amorphous SiO2 with 1.4 free OH per nm², etch step (*O)3Si(OH) + HF(g) + HF(g) → (*O)3SiF + HF(g) + H2O(g) (HF replacing OH, with a second HF as the proton's relay), at the Si that starts bonded to O at 1.62, O at 1.64, O at 1.64 and O at 1.66 Å, whose 1.62 Å bond breaks, 1.45 nm² cell | rev-vdW-DF2//r2SCAN+rVV10 (remark: not checked against measurements; one patch of a glass that a learned potential made; one site of one small amorphous model; the surface is metastable, as it has a lower form) | combined adsorption energy E_ads of both molecules in the pre-reaction complex (negative if favourable) -1.25 eV
β-Si3N4(10-10) with 4.5 × 10¹⁴ NH2/cm² and 4.5 × 10¹⁴ NH/cm², etch step (*N)3Si(NH2) + HF(g) + H2O(g) → (*N)3SiF + H2O(g) + NH3(g) (HF replacing NH2, with H2O as the proton's relay), cell area 1.32 nm² | HSE06-D3(BJ)//r2SCAN+rVV10 with a ωB97M-V cluster correction (remark: not checked against measurements; a proton is already shared or passed in the adsorbed state) | combined adsorption energy E_ads of both molecules in the pre-reaction complex (negative if favourable) -1.63 eV